formula	space group	system	functional	Ga-N bond length (most elongated bond of this type) under a tensile strain of 0% [Å]	Ga-N bond length (most elongated bond of this type) under a tensile strain of 1% [Å]	Ga-N bond length (most elongated bond of this type) under a tensile strain of 2.5% [Å]	Ga-N bond length (most elongated bond of this type) under a tensile strain of 5% [Å]	Ga-N bond length (most elongated bond of this type) under a tensile strain of 7.5% [Å]	Ga-N bond length (most elongated bond of this type) under a tensile strain of 10% [Å]
AlN	P63mc	ordered alloy with Ga on 1 of 4 Al sites, wurtzite structure, neutral Al3GaN4 cell of symmetry P3m1, Ga fills whole (0001) planes, in tension along [0001], other stresses relaxed	r²SCAN	1.969	1.979	1.994	2.026	2.072	2.125
GaN	P63mc	ordered alloy with In on 1 of 6 Ga sites, wurtzite structure, neutral Ga5InN6 cell of symmetry P31m, in tension along [0001], other stresses relaxed	r²SCAN	1.967	1.979	1.999	2.039	2.090	2.155